DFT results

AgNi₂Al in F4̄3m, at p = 6 GPa
functional: PBEsol
electronic density of states near the Fermi level (within about 0.2 eV): 0.547 states/eV per atom
⟨vF⟩: 5.834 10⁵ m/s

PdMnTe₂Se₂ in P2/m
functional: r2SCAN
electronic density of states near the Fermi level (within about 0.2 eV): 0.479 states/eV per atom
spin polarisation of the electronic states near the Fermi level: 9.76 %
largest atomic spin magnetic moment: 3.318 μB

ZrTiGeSi₃ in C2, -2% equibiaxial strain in (001)
functional: LDA
electronic density of states near the Fermi level (within about 0.2 eV): 0.347 states/eV per atom
total energy per atom referenced to zero strain: 13.95 meV per atom
⟨σ∥⟩ (tension positive): -7.285 GPa

Zr2WMoN4 in Cm, +1% biaxial strain in the (001) plane, other dimensions held
functional: r2SCAN
electronic density of states near the Fermi level (within about 0.2 eV): 0.286 states/eV per atom
total energy per atom referenced to zero strain: 4.827 meV per atom
⟨σ∥⟩ (tension positive): 7.112 GPa

SrCuP in P6₃/mmc
functional: PBEsol
remark: doubtful
electronic density of states near the Fermi level (within about 0.2 eV): 0.123 states/eV per atom

NiAs-type TiAs in P6₃/mmc
functional: PBEsol
electronic density of states near the Fermi level (within about 0.2 eV): 0.847 states/eV per atom
⟨vF⟩: 2.609 10⁵ m/s

TaWS₂Se₂ in P6̄m2, at p = 2 GPa
functional: LDA
electronic density of states near the Fermi level (within about 0.2 eV): 0.467 states/eV per atom

TaSi2C2Sn in P3m1
functional: r2SCAN
electronic density of states near the Fermi level (within about 0.2 eV): 0.529 states/eV per atom